Simulation summary

At the r²SCAN level, Te_P in Ti2PBi (space group No. 194) (1/8 substitution) shows a substitutional energy of 1.92 eV. At the LDA level, Au_Ni in Pd2Ni2GeSi (space group No. 99) (1/8 substitution) (remark: doubtful: it includes the strain energy of another functional's geometry) shows a substitutional energy of 1.87 eV. At the r²SCAN+D3(BJ)-ATM level, Sn_In in Bi3InSe6 (space group No. 36) (1/4 substitution) shows a substitutional energy of 1.12 eV. At the GGA-PBEsol level, Sb substituting for Se in CdZnSe2 (space group I-42d) (1 in 16) shows a substitutional energy of 2.21 eV. According to GGA-PBEsol, In_Mo in majindeite (Mg2Mo3O8) (1/6 substitution) (remark: doubtful: the reference from which the result counts may be unsound) has a substitutional energy of 2.87 eV. According to r²SCAN, Zn_W in calcium wolframate (CaWO4) (space group No. 15) (1/4 substitution) has a substitutional energy of 11.44 eV. At the r²SCAN level, Pb_In (next to 6 Au and 4 Cu) in Au3CuIn2 (space group No. 99) (1/8 substitution) shows a substitutional energy of 0.75 eV. According to r²SCAN+SOC, Li_Ga in Ca3Ir2Ga (space group No. 167) (1/4 substitution) (remark: doubtful: it includes the strain energy of another functional's geometry) has a substitutional energy of 1.90 eV. At the MS0 level, P substituting for O (next to 2 Pt and 1 Ti) in TiPtO4 (space group I41md) (1 in 24) (remark: doubtful: it includes the strain energy of another functional's geometry) shows a substitutional energy of 3.91 eV. At the PET-OMat-S (machine-learned potential) level, Sc_Ti (next to 2 Au, 6 Ga and 4 Ti) in Ti6AuGa5 (space group No. 71) (1/18 substitution) shows a substitutional energy of -0.02 eV. At the PET-OMat-S (machine-learned potential) level, Gd_La in LaYIrZn (space group No. 216) (1/8 substitution) shows a substitutional energy of -0.31 eV. According to vdW-DF2, Cu_Mn in MnIn2S2Se2 (space group No. 8) (1/4 substitution) (remark: doubtful: it includes the strain energy of another functional's geometry) has a substitutional energy of 1.10 eV. At the SevenNet-0 (machine-learned potential) level, N substituting for O in BaSrHfNbO6 (space group F-43m) (1 in 24) shows a substitutional energy of 2.43 eV. According to HSE, Cl_O (site 3 of 4) in Mg3Zn4O7 (space group No. 5) (1/14 substitution) (remark: doubtful: it includes the strain energy of another functional's geometry) has a substitutional energy of 3.37 eV. According to LDA, P_As (site 1 of 2) in K2Mo3As3 (space group No. 187) (1/12 substitution) (remark: doubtful: it includes the strain energy of another functional's geometry) has a substitutional energy of -0.19 eV. At the MACE-MPA-0 (machine-learned potential) level, W_Hf in CrHfCN (space group No. 123) (1/8 substitution) shows a substitutional energy of 1.62 eV.